First-principles data

r2SCAN+U with 2.6 eV on Cr run on CrVMoO7 in P-1, u: Cr 2.6 finished: OER overpotential = 0.44 V, free energy change from *OH to *O = 1.52 eV, OH adsorption free energy = 1.67 eV
r2SCAN meta-GGA run on Mn3WO6 in R3, no. 146 finished: OER overpotential = 0.58 V, free energy change from *OH to *O = 1.67 eV, OH adsorption free energy = 0.43 eV, abs(ΔG_O* − ΔG_OH* − 1.6 eV) = 0.07 eV
r2SCAN+U run on PbV4O9 in P4/n, no. 85, face: (1 1 1) finished: OER overpotential = 1.56 V, free energy change from *OH to *O = 0.79 eV, OH adsorption free energy = -0.79 eV